First-principles data

Task: estimate the r²SCAN result for BiAcOS₂ (No. 129).
Answer: in-plane electron effective mass m*_ab 0.15 m₀ and electron effective mass m_e* along the c direction 28 m₀